Calculated properties

According to r²SCAN+SOC, tetragonal BeCu2PbSe4 in I-42m has a density of states within about 0.2 eV of the Fermi energy of 0.351 states/eV per atom. At the DFT-r2SCAN level, Cd2STe in P-4m2 (+1.2% uniaxial strain along [100]) shows a total energy per atom referenced to zero strain of 0.507 meV atom⁻¹ and a uniaxial stress (+ tensile, − compressive) of 0.530 GPa. At the DFT-PBEsol level, HfSi2GeO8 in Cmm2 shows a bulk elastic modulus of 248 GPa. According to PET-OMAD-S (machine-learned potential), cubic Y2PdAg in Fm-3m has a mean atomic volume of 21.7 Å³ per atom. According to DFT-PBEsol, ZrTiAgIn in P4mm (remark: without LO-TO splitting) has a highest Γ-point phonon frequency of 222 cm-1. According to DFT-PBEsol, Cr3W5 in Im-3m (remark: without LO-TO splitting) has a highest Γ-point phonon frequency of 298 cm-1. According to DFT-r2SCAN, CaZnOS in P63mc (-1.5% uniaxial strain along [11-20]) has a total energy per atom referenced to zero strain of 1.307 meV atom⁻¹ and a uniaxial stress (+ tensile, − compressive) of -1.629 GPa. According to HSE12, Ni2CrS4 in I-42m has a computed bandgap energy of 0.00 eV. At the PET-MAD-S 1.6 (machine-learned potential) level, monoclinic MgGaTlSe2Te2 in C2 shows a softest optical mode frequency at q = 0 (negative if unstable) of 55.24 cm-1. According to DFT-HSE06, monoclinic NiPtPd8Bi2 in C2/m (at 3 GPa) has a computed bandgap energy of 0.00 eV. At the r²SCAN+SOC level, trigonal Cs2TiCl6 in P-3m1 shows an enthalpy of formation of -2.15 eV/atom. As measured, Cs2TiCl6 (Fm-3m) has a formation enthalpy of -1797 kJ/mol. At the AM05 level, cubic Ag3SbO4 in P-43n shows an enthalpy of formation of -0.44 eV/atom.